Computed values

With r²SCAN+rVV10, we obtain for the 119Sn Mössbauer spectrum of Sn3TeSe2 (Immm) an average Mössbauer isomer shift (IS) referenced to CaSnO<sub>3</sub> or SnO<sub>2</sub> of 3.62 mm/s.
With r²SCAN+U, we obtain for alpha-ferric oxyhydroxide an energy separation to the next valence band of the same spin of 0.07 eV.